Crystal	Symmetry	System	Theory	Remark	Specific surface energy [J m-2]
Pd₃Ag₄	Immm, no. 71	(100) face, 5.6 Å thick film	r2SCAN	-	1.4
TiW₂	I4/mmm, no. 139	(110) face, 11.1 Å thick film	r2SCAN+SOC	-	2.8
UFeSi	Pnma, no. 62	(010) face, 7.7 Å thick film	LDA	doubtful: it includes the strain energy of another functional's geometry	2.0
Rb2OsCl4Br2	I4/mmm	(100) surface, 10.7 Å film	PBEsol	-	0.1
Ba₃Au₂Ge₄	C2/m, no. 12	(110) face, 8.3 Å thick film	r2SCAN	-	0.7
CaLa2P	R-3m	(11-20) surface, 8.0 Å film	PET-OMat-S (machine-learned potential)	-	0.6
Rb2NaCrF6	Fm-3m	(110) surface, 11.9 Å film	r2SCAN	-	0.5
AgAl₈	I4/mmm, no. 139	(100) face, 12.8 Å thick film	EAM (force field)	-	1.1
Ni₄Cu₃Zn	I4/mmm, no. 139	(100) face, 7.9 Å thick film	r2SCAN	-	2.0
Sn₂Si₇C	R3m, no. 160	(112̄0) face, 3.8 Å thick film	r2SCAN	-	1.1
Cs2Se	Fdd2	(010) surface, 4.8 Å film	LDA	doubtful: it includes the strain energy of another functional's geometry	0.1
NaAlSe2	I4/mcm	(100) surface, 3.8 Å film	SevenNet-l3i5 (machine-learned potential)	-	0.1
Ti2VMo2	R-3m	(0001) surface, 13.5 Å film	HSE06	doubtful: it includes the strain energy of another functional's geometry	2.5
Ru₂CoNi₂Al₃	R3m, no. 160	(112̄0) face, 8.2 Å thick film	r2SCAN	-	2.2
Ag₂Cu₅	I4/mmm, no. 139	(001) face, 11.9 Å thick film	HSE06	doubtful: it includes the strain energy of another functional's geometry	0.8
GaAlN₂	Cm, no. 8	(010) face, 7.9 Å thick film	SevenNet-l3i5 (machine-learned potential)	-	1.9